{"formula": "SrPd2Zn3", "sg": "P6/mmm", "case": "neutral vacancy on the zinc sublattice (V_Zn), under zinc-rich conditions", "xc": "DFT (r2SCAN)", "formation energy [eV]": 1.18}
{"formula": "In4AsTe3", "sg": "I4/mmm", "xc": "DFT (r2SCAN)", "formation energy [eV atom⁻¹]": -0.32}
{"formula": "InSbSi2Te6", "sg": "R3", "xc": "hybrid DFT (HSE06)", "theoretical min. direct gap [eV]": 1.46, "theoretical E_g^SOC [eV]": 0.90}
{"formula": "Sr4Co3O10", "sg": "P21/c", "xc": "DFT (r2SCAN)", "theoretical min. direct gap [eV]": 0.35}
{"formula": "Co2VAl", "sg": "Fm-3m", "case": "(110) surface", "xc": "DFT (r2SCAN)", "E_ad of H using r²SCAN [eV]": -0.94, "E_ad of S using r²SCAN [eV]": -3.08, "E_ads(H) − E_ads(S) (r2SCAN) [eV]": 2.14}
{"formula": "Pd8B", "sg": "Fm-3m", "case": "spin-restricted", "xc": "DFT (r2SCAN)", "formation energy [eV atom⁻¹]": -0.13}
{"formula": "La2C2Te", "sg": "C2/c", "case": "(31-1) surface", "xc": "r²SCAN+rVV10", "surface energy σ [J m⁻²]": 0.66}
{"formula": "BiInTe", "sg": "Pnma", "xc": "DFT (r2SCAN)", "theoretical min. direct gap [eV]": 0.92}
{"formula": "scandium(III) selenite", "sg": "P63/m", "xc": "DFT (r2SCAN)", "hole polaron level above the VBM [eV]": 2.11, "self-trapping energy of the hole polaron [eV]": 0.83}
{"formula": "La4Si2I", "sg": "R-3m", "xc": "r²SCAN+rVV10", "modulus of rigidity (G) [GPa]": 19, "E [GPa]": 49}
{"formula": "CuAsTe", "sg": "Pnma", "xc": "r²SCAN+rVV10", "elongation ratio of the Wulff shape": 1.02, "Wulff shape flatness": 1.03, "area-weighted mean surface energy from the Wulff construction [J m⁻²]": 0.53, "5 nm particle formation energy [eV atom⁻¹]": 0.055, "sphericity of the Wulff shape": 0.94}
{"formula": "Ti5TaC5", "sg": "Cm", "xc": "DFT (r2SCAN)", "mass density [g cm⁻³]": 6.43, "energy relative to the most stable decomposition products [meV/atom]": -18, "E_coh per atom [eV atom⁻¹]": 7.29, "DOS at the Fermi level [per eV per atom]": 0.31}